Q: What does transition-state theory on optB88-vdW//r²SCAN+rVV10 give for the reaction O-H* + Hf(MeCp)2Me2 → O-Hf(MeCp)2Me* + CH4 (Hf(MeCp)2Me2 = dimethylbis(methylcyclopentadienyl)hafnium) at a full inhibitor layer of bis(dimethylamino)dimethylsilane (bound by SiMe2(NMe2)2 + H* → SiC4H12N* + C2H7N; 2.1 per nm²), less one molecule per cell, on non-crystalline SiO2 with 4.1 surface OH groups per square nanometer (cell footprint 1.45 nm², gas pressure set to 10 Pa) (remark: not checked against measurements; one patch of a glass that a learned potential made; the reference layer relaxed to a lower form; the slab has a lower form; with estimated vibrations)?
A: The Arrhenius activation energy for reaction from the adsorbed state (250 °C) is 0.87 eV, the log10[k(250 °C)/s⁻¹] for the adsorbed precursor state reacting is 3.5, the log10 of the rate constant of the reverse reaction in s⁻¹ at 250 °C is -9.1 and the log10 of the reaction probability at 250 °C is -4.1.

Q: What does transition-state theory on optB88-vdW//r²SCAN+rVV10 give for the reaction benzaldehyde → C7H5O* + H* (by C-H scission) on clean Cu(111) (cell footprint 0.88 nm², gas pressure set to 10 Pa) (remark: r2SCAN+rVV10 missed its lab check on sticking probabilities)?
A: The Arrhenius activation energy for reaction from the adsorbed state (250 °C) is 0.65 eV, the log10[k(250 °C)/s⁻¹] for the adsorbed precursor state reacting is 7.8, the log10 of the rate constant of the reverse reaction in s⁻¹ at 250 °C is 10.0 and the log10 of the reaction probability at 250 °C is -6.5.

Q: What does transition-state theory on rev-vdW-DF2//r²SCAN+rVV10 give for the reaction O-H* + HfCp(OMe)3 → O-Hf(C5H5)(OMe)2* + MeOH (HfCp(OMe)3 = (cyclopentadienyl)trimethoxohafnium) on β-phase Si3N4(0001) covered by 6.0 OH and 6.0 NH per nm² (cell footprint 1.50 nm², gas pressure set to 10 Pa) (remark: this method missed its lab check on sticking probabilities; the slab has a lower form)?
A: The Arrhenius activation energy for reaction from the adsorbed state (250 °C) is 0.25 eV, the log10[k(250 °C)/s⁻¹] for the adsorbed precursor state reacting is 10.6, the log10 of the rate constant of the reverse reaction in s⁻¹ at 250 °C is 7.7 and the log10 of the reaction probability at 250 °C is -2.0.

Q: What does transition-state theory on rev-vdW-DF2//r²SCAN+rVV10 give for the reaction Hf(NMe2)4 → C8H23HfN4* + H* (by C-H scission; Hf(NMe2)4 = tetrakis(dimethylamido)hafnium) at a full inhibitor layer of CF3COOH (bound by CF3COOH → C2OF3* + O* + ½ H2; 3.4 per nm²), less one molecule per cell, on bare W(110) (1.48 nm² cell, gas at 10 Pa) (remark: not checked against measurements; the adsorbed precursor is ionized, so this holds only at about one per cell; with estimated vibrations)?
A: The Arrhenius activation energy for reaction from the adsorbed state (250 °C) is 0.04 eV and the log10[k(250 °C)/s⁻¹] for the adsorbed precursor state reacting is 8.2.

Q: What does transition-state theory on rev-vdW-DF2//r²SCAN+rVV10 give for the reaction SiMe3(OMe) → C4H11OSi* + H* (by C-H scission; SiMe3(OMe) = methoxytrimethylsilane) on clean Ru(0001) (cell footprint 1.01 nm², gas pressure set to 10 Pa) (remark: this method missed its lab check on sticking probabilities)?
A: The Arrhenius activation energy for reaction from the adsorbed state (250 °C) is 0.29 eV, the log10[k(250 °C)/s⁻¹] for the adsorbed precursor state reacting is 9.7, the log10 of the rate constant of the reverse reaction in s⁻¹ at 250 °C is 2.1 and the log10 of the reaction probability at 250 °C is -1.6.

Q: What does transition-state theory on optB88-vdW//r²SCAN+rVV10 give for the reaction O-H* + MoO2Cl2 → O-MoO2Cl* + HCl at a full inhibitor layer of iodoethane (bound by EtI + H* → C2H5* + HI; 4.5 per nm²), less one molecule per cell, on non-crystalline Al2O3 with 7.2 surface OH groups per square nanometer (cell footprint 1.11 nm², gas pressure set to 10 Pa) (remark: not checked against measurements; one patch of a glass that a learned potential made; the slab has a lower form; with estimated vibrations)?
A: The Arrhenius activation energy for reaction from the adsorbed state (400 °C) is 0.63 eV, the log10[k(400 °C)/s⁻¹] for the adsorbed precursor state reacting is 8.3, the log10 of the rate constant of the reverse reaction in s⁻¹ at 400 °C is 9.4 and the log10 of the reaction probability at 400 °C is -1.7.

Task: estimate the transition-state theory on rev-vdW-DF2//r²SCAN+rVV10 result for the reaction Ru(PhEt)(Et-chd) → Ru(PhEt)* + Et-chd (Ru(PhEt)(Et-chd) = (1-ethyl-1,4-cyclohexadiene)(ethylbenzene)ruthenium) on hydroxylated m-ZrO2(-111), bridging OH coverage 4.5 nm⁻² (cell footprint 1.33 nm², gas pressure set to 10 Pa) (remark: this method missed its lab check on sticking probabilities; a lower path may exist; a structure isn't fully relaxed; with estimated vibrations).
Answer: Arrhenius activation energy for reaction from the adsorbed state (250 °C) 2.37 eV, log10[k(250 °C)/s⁻¹] for the adsorbed precursor state reacting -10.0, log10 of the rate constant of the reverse reaction in s⁻¹ at 250 °C -1.8 and log10 of the reaction probability at 250 °C -20.8

Task: estimate the transition-state theory on ωB97M-V//r²SCAN+rVV10 result for the reaction O-[C3H9Si]* + HfCl4 → O-HfCl3* + [C3H9Si]Cl at a full inhibitor layer of (dimethylamino)trimethylsilane (bound by SiMe3(NMe2) + H* → SiC3H9* + C2H7N; 3.4 per nm²) on non-crystalline TiO2 with 4.1 surface OH groups per square nanometer (cell footprint 1.46 nm², gas pressure set to 10 Pa) (remark: not checked against measurements; from a constrained structure, not a true saddle; one patch of a glass that a learned potential made; the top may be a constrained point on the way into the layer; with estimated vibrations).
Answer: Arrhenius activation energy for reaction from the adsorbed state (250 °C) 0.38 eV, log10[k(250 °C)/s⁻¹] for the adsorbed precursor state reacting 8.4 and log10 of the reaction probability at 250 °C -4.4

Q: What does transition-state theory on rev-vdW-DF2//r²SCAN+rVV10 give for the reaction Ru(tmm)(CO)3 → Ru(tmm)(CO)2* + CO* (Ru(tmm)(CO)3 = tricarbonyl(trimethylenemethane)ruthenium) at a full inhibitor layer of acetylacetone (enol) (bound by Hacac → C5H7O2* + H*; 2.6 per nm²), less one molecule per cell, on bare TiSi2 (C54) (001) (cell footprint 1.57 nm², gas pressure set to 10 Pa) (remark: not checked against measurements; from a constrained structure, not a true saddle; the inhibitors move aside, over an unknown barrier; the slab has a lower form; with estimated vibrations)?
A: The Arrhenius activation energy for reaction from the adsorbed state (250 °C) is 0.21 eV, the log10[k(250 °C)/s⁻¹] for the adsorbed precursor state reacting is 11.1 and the log10 of the one-way (forward) rate per site in s⁻¹ at 250 °C, with no reverse reaction is 4.2.

Q: What does transition-state theory on r²SCAN+rVV10 give for the reaction MoCl5 → MoCl4* + Cl* at a full inhibitor layer of acetylacetone (enol) (bound by Hacac → C5H7O2* + ½ H2; 3.3 per nm²), less one molecule per cell, on clean Mo(110) (cell footprint 1.54 nm², gas pressure set to 10 Pa) (remark: not checked against measurements; an unconfirmed saddle; with estimated vibrations)?
A: The Arrhenius activation energy for reaction from the adsorbed state (400 °C) is 0.56 eV, the log10(A / s⁻¹) for the reaction from the adsorbed state at 400 °C is 13.2, the log10[k(400 °C)/s⁻¹] for the adsorbed precursor state reacting is 9.0, the log10 of the rate constant of the reverse reaction in s⁻¹ at 400 °C is 12.7 and the log10 of the one-way (forward) rate per site in s⁻¹ at 400 °C, with no reverse reaction is 4.1.

Q: What does transition-state theory on r²SCAN+rVV10 give for the reaction [C11H19O2]* + HfCl4 → Cl* + [C11H19O2]HfCl3* at a full inhibitor layer of 2,2,6,6-tetramethyl-3,5-heptanedione (enol) (bound by Hthd + OH* → C11H19O2* + H2O; 1.7 per nm²) on non-crystalline HfO2 with 6.7 surface OH groups per square nanometer (cell footprint 1.19 nm², gas pressure set to 10 Pa) (remark: not checked against measurements; an unconfirmed saddle; one patch of a glass that a learned potential made; with estimated vibrations)?
A: The Arrhenius activation energy for reaction from the adsorbed state (250 °C) is 0.17 eV, the log10(A / s⁻¹) for the reaction from the adsorbed state at 250 °C is 11.4, the log10[k(250 °C)/s⁻¹] for the adsorbed precursor state reacting is 9.8 and the log10 of the one-way (forward) rate per site in s⁻¹ at 250 °C, with no reverse reaction is 0.5.

Task: estimate the transition-state theory on optB88-vdW//r²SCAN+rVV10 result for the reaction MoO2Br2 → MoO2Br* + Br* at a full inhibitor layer of bis(dimethylamino)dimethylsilane (bound by SiMe2(NMe2)2 → SiC4H12N* + C2H6N*; 1.1 per nm²), less one molecule per cell, on clean TiN(100) surface (cell footprint 1.78 nm², gas pressure set to 10 Pa) (remark: not checked against measurements; its electronic state is in doubt; with estimated vibrations).
Answer: Arrhenius activation energy for reaction from the adsorbed state (400 °C) 0.72 eV, log10[k(400 °C)/s⁻¹] for the adsorbed precursor state reacting 7.8, log10 of the rate constant of the reverse reaction in s⁻¹ at 400 °C 11.0 and log10 of the one-way (forward) rate per site in s⁻¹ at 400 °C, with no reverse reaction 4.1

Task: estimate the transition-state theory on rev-vdW-DF2//r²SCAN+rVV10 result for the reaction O-H* + Ru(EtCp)2 → O-Ru(EtCp)* + EtCpH (Ru(EtCp)2 = bis(ethylcyclopentadienyl)ruthenium) at a full inhibitor layer of butylphosphonic acid (bound by BuPO3H2 + OH* → PC4H10O3* + H2O; 1.4 per nm²) on a-WO3 surface (4.1 OH nm⁻²) representing the native oxide of tungsten (cell footprint 1.46 nm², gas pressure set to 10 Pa) (remark: not checked against measurements; an upper limit; from a constrained structure, not a true saddle; its electronic state is in doubt; one patch of a glass that a learned potential made; with estimated vibrations).
Answer: Arrhenius activation energy for reaction from the adsorbed state (250 °C) 1.35 eV and log10[k(250 °C)/s⁻¹] for the adsorbed precursor state reacting 0.2